Calculated properties

transition-state theory with Eckart tunneling on PW6B95-D3(BJ)//ωB97X-D3(BJ) predicts that RhCl(PF3)2 + H2O → RhH(OH)Cl(PF3)2 (gas phase, oxidative addition) (remark: the same calculation in ωB97M-V missed its lab check on rates; may be far slower at low pressure) has a log10(k_∞/cm³ molecule⁻¹ s⁻¹) at 100 °C of -24.4, a log10(k_∞/cm³ molecule⁻¹ s⁻¹) at 200 °C of -22.1, a log10(k_∞/cm³ molecule⁻¹ s⁻¹) at 300 °C of -20.6 and a log10(k_∞/cm³ molecule⁻¹ s⁻¹) at 400 °C of -19.5. transition-state theory with Eckart tunneling on PW6B95-D3(BJ)//ωB97X-D3(BJ) predicts that the gas-phase ligand exchange MoH2Cp2 + SiH3N(CH3)2 → MoH(N(CH3)2)Cp2 + SiH4 (remark: not checked against measurements; part of the path wasn't followed, so the barrier may be higher) has a log10(k_∞/cm³ molecule⁻¹ s⁻¹) at 100 °C of -47.2, a log10(k_∞/cm³ molecule⁻¹ s⁻¹) at 200 °C of -40.7, a log10(k_∞/cm³ molecule⁻¹ s⁻¹) at 300 °C of -36.4 and a log10(k_∞/cm³ molecule⁻¹ s⁻¹) at 400 °C of -33.3. transition-state theory with Eckart tunneling on PBE0-D3(BJ)//ωB97X-D3(BJ) gives the gas-phase reaction Si(CH3)3(NHSi(CH3)3) + cyclo[OSiH2OSiH2OSiH2OSiH2] → Si(CH3)3(NHSiH2OSiH2OSiH2OSiH2OSi(CH3)3) (second reactant: a molecular model of a siloxane ring of four Si; surface modeled: silica) (remark: not checked against measurements) a log10(k_∞/cm³ molecule⁻¹ s⁻¹) at 100 °C of -33.7, a log10(k_∞/cm³ molecule⁻¹ s⁻¹) at 200 °C of -30.4, a log10(k_∞/cm³ molecule⁻¹ s⁻¹) at 300 °C of -28.1 and a log10(k_∞/cm³ molecule⁻¹ s⁻¹) at 400 °C of -26.5. transition-state theory with Eckart tunneling on PW6B95-D3(BJ)//ωB97X-D3(BJ) gives the gas-phase ligand-exchange reaction BCl3 + SiH4 → BHCl2 + SiH3Cl (remark: not checked against measurements) a log10(k_∞/cm³ molecule⁻¹ s⁻¹) at 100 °C of -26.1, a log10(k_∞/cm³ molecule⁻¹ s⁻¹) at 200 °C of -23.3, a log10(k_∞/cm³ molecule⁻¹ s⁻¹) at 300 °C of -21.4 and a log10(k_∞/cm³ molecule⁻¹ s⁻¹) at 400 °C of -20.1. transition-state theory with Eckart tunneling on PBE0-D3(BJ)//ωB97X-D3(BJ) predicts that the abstraction GeCl4(g) + SiCl3(g) → GeCl3(g) + SiCl4(g) has a log10(k_∞/cm³ molecule⁻¹ s⁻¹) at 100 °C of -15.6, a log10(k_∞/cm³ molecule⁻¹ s⁻¹) at 200 °C of -15.3, a log10(k_∞/cm³ molecule⁻¹ s⁻¹) at 300 °C of -15.1 and a log10(k_∞/cm³ molecule⁻¹ s⁻¹) at 400 °C of -15.0. transition-state theory with Eckart tunneling on r²SCAN-D4//ωB97X-D3(BJ) gives the oxidative addition of H2O to Ir(acac)(CO) to form IrH(acac)(OH)(CO) in the gas phase (acac: acetylacetonate) (remark: the same calculation in ωB97M-V missed its lab check on rates; overstated, as the saddle lies below the reactants; may be far slower at low pressure) a log10(k_∞/cm³ molecule⁻¹ s⁻¹) at 100 °C of -9.3, a log10(k_∞/cm³ molecule⁻¹ s⁻¹) at 200 °C of -9.2, a log10(k_∞/cm³ molecule⁻¹ s⁻¹) at 300 °C of -9.2 and a log10(k_∞/cm³ molecule⁻¹ s⁻¹) at 400 °C of -9.2. transition-state theory with Eckart tunneling on PBE0-D3(BJ)//ωB97X-D3(BJ) predicts that the gas-phase ligand-exchange reaction GeCl4 + BH3 → GeHCl3 + BH2Cl (remark: not checked against measurements) has a log10(k_∞/cm³ molecule⁻¹ s⁻¹) at 100 °C of -16.9, a log10(k_∞/cm³ molecule⁻¹ s⁻¹) at 200 °C of -16.0, a log10(k_∞/cm³ molecule⁻¹ s⁻¹) at 300 °C of -15.4 and a log10(k_∞/cm³ molecule⁻¹ s⁻¹) at 400 °C of -15.0. transition-state theory with Eckart tunneling on PW6B95-D3(BJ)//ωB97X-D3(BJ) predicts that the protonolysis reaction WO2Cl2(g) + CH3OH(g) → WO2(CH3O)Cl(g) + HCl(g) (remark: the same calculation in ωB97M-V missed its lab check on rates) has a log10(k_∞/cm³ molecule⁻¹ s⁻¹) at 100 °C of -17.8, a log10(k_∞/cm³ molecule⁻¹ s⁻¹) at 200 °C of -17.1, a log10(k_∞/cm³ molecule⁻¹ s⁻¹) at 300 °C of -16.6 and a log10(k_∞/cm³ molecule⁻¹ s⁻¹) at 400 °C of -16.2.